Q: What does r²SCAN give for GdCl3 in P63/m?
A: The rate of change of the band gap with pressure is 77.5 meV/GPa, the calculated hydrostatic deformation potential of the gap (dE_g/dlnV) is -2.66 eV, the calculated logarithmic volume derivative of the minimum direct bandgap is -2.68 eV, the d(log moment)/d(log volume) is 0.00 and the incompressibility K is 34.3 GPa.